Calculated properties

Formula & Space group & Case & Functional & Remark & Result \\
\hline
SiO2(0001) (α-quartz, bare, siloxane termination) & - & reaction SiH2(NEt2)2 → SiH2(NEt2)* + NEt2* (dissociative adsorption), simulation cell of area 1.44 nm² & HSE06-D3(BJ)//r²SCAN+rVV10 & r2SCAN+rVV10 missed its lab check on barriers; may be largely strain; the saddle may be that of another motion & intrinsic activation energy (adsorbed state to transition state) 3.75 eV; barrier height measured from the separated reactants 3.04 eV; effective barrier (largest climb from any state to a later one along the reaction path) 3.75 eV \\
HfO2 & Pca2_1 & pair made of a fluorine atom occupying an oxygen lattice site and an oxygen vacancy, charge 0, spin 1/2, on the O site with 3 Hf at a mean 2.10 Å and the O site with 4 Hf at a mean 2.18 Å, about C1 symmetry, nucleus: Hf with 7 O at 2.04 to 2.27 Å, 3.49 Å from the atom with the most spin & r²SCAN on HSE06 geometries & hardly checked against measurements for such a metal; the electron may be partly the host's own; the orbital term is left out, and may be large; the isotropic part lacks core polarization & A_iso(¹⁷⁷Hf) 8.82 MHz; dipolar ¹⁷⁷Hf hyperfine coupling constant T (A∥ = a_iso + 2T) 0.39 MHz \\